## V3CrO4Br4, sheet
PET-OMat-S (machine-learned potential) results
alloy formation energy referenced to the corresponding VOBr and CrOBr sheets: -1.849 meV/atom